Computed values

## a Ga dangling bond (backed by three N) near the interface of Si3N4 on the polar faces of Al0.25Ga0.75N, 0.6 Å into the Al0.25Ga0.75N from interface 1, the metal face, (0001), of Al0.25Ga0.75N against Si3N4, total charge 0, reaction: Ga-H + HF → Ga-F + H2
r2SCAN results
remark: one path at one site in one model; the bonds that change differ from those named; the start was held apart, and is no minimum; a doubtful saddle; no saddle lies above both ends; not checked against measurements
activation barrier in the forward direction: 0.00 eV

## a single Ru adatom at an A step (with a square microfacet), with Ta in every third site of its edge, of Ru(0001)
RPBE results
remark: the added element's arrangement is assumed
energy at the lower step edge relative to the terrace: -1.053 eV

## Ni(111) with adsorbed AlCl3 and no other surface species or termination layer, molecular adsorption, coverage 1.20 nm⁻²
vdW-DF2 results
remark: the same calculation in r2SCAN+rVV10 missed its lab check; at best metastable, as a reacted form is lower in r2SCAN+rVV10
binding energy relative to ½ Al$_2$Cl$_6$ (negative = more stable than ½ Al$_2$Cl$_6$): -0.57 eV

## gaseous SbMe2, name: dimethylantimony
PBE0-D3(BJ)//ωB97X-D3(BJ) results
remark: not checked against measurements
VIE: 7.57 eV
ionization energy (adiabatic): 7.52 eV
vertical electron affinity (VEA): 0.69 eV
EA_ad: 0.78 eV
VDE (anion): 0.78 eV

## MFM capacitor at V = 0 (film: Pca21 HfO$_2$ (001), both electrodes: TaN (111) with N termination), 8 cation planes thick, rock-salt TaN strained to fit the film, abrupt single-domain model, polarization counted from cubic fluorite
PBEsol on r2SCAN+rVV10 geometries results
remark: the same calculation in r2SCAN+rVV10 missed its lab check; an electrode reconstructed; includes any change in the interface's bonding
change in electron Schottky barrier height on polarization reversal (P away from minus toward the electrode): -1.41 eV

## hydrolytic cleavage of the silicon–nitrogen bond of the SiCN model compound Si(OH)$_3$-N(CH$_3$)$_2$ by H$_3$O⁺ in aqueous acid, 3 further explicit waters, etchant at 1 mol/L, associative path
LC-ωPBE-D3(BJ)/SMD//B3LYP-D4 results
remark: this method missed its lab check; ωB97M-V's Si-N barriers are far below those from measured etch rates
effective activation Gibbs energy at 25 °C (maximum rise above the lowest preceding minimum, reactants included): 30.1 kJ/mol
log10 k (Eyring, per bond, k in s⁻¹, 25 °C, 1 M etchant): 7.5

## gas-phase reaction Ni(acac)2 → Ni(acac) + acac, acac: acetylacetonato
CCSD(T)//PBE0-D3(BJ) results
remark: not checked against measurements; a ground state's spin is unsure
bond dissociation enthalpy (BDE) at 298 K: 380.6 kJ/mol

## zinc-blende GaAs (space group F-43m), interstitial Fe
DD-RSH-CAM results
remark: a lower state may be missing; this method missed its lab check on levels
E$_{ZPL}$ (hole capture, initial charge +1): 0.80 eV
Franck–Condon relaxation energy on hole trapping by the +1 charge state: 0.33 eV
vertical emission energy for radiative hole capture by the +1 state: 0.47 eV
300 K emission peak width (FWHM) for capture of a VBM hole by the +1 charge state: 0.32 eV

## amorphous oxide with a metal composition of In:Ga:Zn = 1:1:4, Zn atom (neighbours O at 1.88, 1.98, 2.00 and 2.01 Å; nearest metal Ga at 2.92 Å; 2.54 Å from the defect) at an O vacancy holding two H (charge +1; as two H on metals; the missing O was bonded to 1 In and 3 Zn; nearest metals Zn at 1.8 Å, Zn at 1.9 Å, Zn at 2.1 Å, In at 2.6 Å and Ga at 3.2 Å)
HSE06 on r2SCAN geometries results
remark: a learned potential made the glass; this form is never the stable one in HSE06
site-projected s spin magnetisation (PAW sphere): -0.002 electrons
p component of the local spin magnetization in the PAW sphere: -0.002 electrons
d contribution to the atomic spin moment inside the PAW sphere: 0.000 electrons

## substrate-free HfO$_2$ film 5 cation layers thick, cut parallel to the (111) plane of the non-polar Pbcn crystal, indexed on a 4.9 × 5.7 × 5.2 Å cell, with 4 H2O taken up on each face per 48 Å² cell
LDA on r2SCAN+rVV10 geometries results
remark: not checked against measurements
relative energy (references: bulk monoclinic P21/c and free H$_2$O, 0 K): -30.4 meV per cation
ΔE$_{bulk}$ of the parent phase relative to the m-phase (P21/c): 184.9 meV per cation

## TaN (space group P$\bar{6}$m2), vacancy-mediated W diffusion, on Ta's site, paired with a vacancy of Ta
PBEsol on r2SCAN geometries results
remark: not checked against measurements
E$_b$(solute–vacancy), with E$_b$ > 0 for attraction: 0.21 eV

## S substituting for Mo at the coincidence interface of tetragonal MoSi2(110) with bcc Ta(110), one solute atom per 1.06 nm², matched at 3:7 surface cells, rotated by 24.7°, Ta strained by 1.4% and -3.1%
r2SCAN results
remark: not checked against measurements; an idealized interface, with no sites tried inside the Ta; the conductor would break within itself first
free-surface segregation energy from a substitutional site in bulk MoSi2 (negative if bound) (solute on the Ta fracture surface): -7.95 eV

## a-C:H with a hydrogen content of 36 at.% (simulation cell C$_{96}$H$_{54}$), one CH4 molecule
transition-state theory on rev-vdW-DF2 on r2SCAN+rVV10 geometries results
remark: not checked against measurements; the glass is a bond-switching model; uncertain by an order of magnitude or more; a real film may be far more permeable; in some cells a lower path may be missing
log10 permeability in mol/(m s Pa) at 25 °C (dilute-gas limit, median of 5 cells): -59.1
log10 permeability in mol/(m s Pa) at 200 °C (dilute-gas limit, median of 5 cells): -42.9
log10 permeability in mol/(m s Pa) at 400 °C (dilute-gas limit, median of 5 cells): -34.7

## WC (space group P$\bar{6}$m2), H bound to the W vacancy
RPBE on rescaled r2SCAN geometries results
remark: not checked against measurements
log10 of the vacancy concentration per host atom required to trap 50% of the H at 100 °C: -13.9
log10 of the vacancy concentration per host atom required to trap 50% of the H at 400 °C: -8.1
log10 of the vacancy concentration per host atom required to trap 50% of the H at 800 °C: -5.5

## V_O defect in the interface region of Si$_4$O$_5$N$_2$ on Si(001), 0.8 Å into the amorphous Si4O5N2 from interface 1, total charge 0, reaction: among the atoms of Si-Si + H2, a step that breaks H-H and forms Si-H and Si-H
HISS results
remark: one path at one site in one model; not checked against measurements
total-energy change from initial to final state: -2.50 eV

## amorphous Si3N4 with 4.3 NH2 and 4.3 NH per nm², reaction RuO4 → RuO4* (in which the surface's Si-N bond parts) at a full inhibitor layer of butanoic acid (bound by nPrCOOH + NH2* → C4H7O2* + NH3; 4.3 per nm²), 1.16 nm² cell, gas at 10 Pa
transition-state theory on HSE06-D3(BJ)//r2SCAN+rVV10 results
remark: not checked against measurements; from a constrained structure, not a true saddle; its edge-sharing tetrahedra may be unusually reactive; its electronic state is in doubt; one patch of a glass that a learned potential made; the slab has a lower form; with estimated vibrations
lg(k/s⁻¹) for the reaction starting from the adsorbed state, 250 °C: -35.2